Calculations on As substituting for In in Ni3In in P63/mmc (1 in 6) with DFT (r2SCAN) yield a degree of spin polarisation around EF of -38.16 % and a largest local magnetic moment (spin contribution) of 0.298 Bohr magnetons.

Calculations on neutral antisite Nb on the Ti sublattice (site 1 of 3) in Ru₆NbTa₂Ti₃ in #99 (24-atom host supercell) with DFT (r2SCAN) yield an average outward displacement of the defect's nearest neighbors of 0.029 angstrom and a largest host-atom relaxation distance of 0.035 angstrom.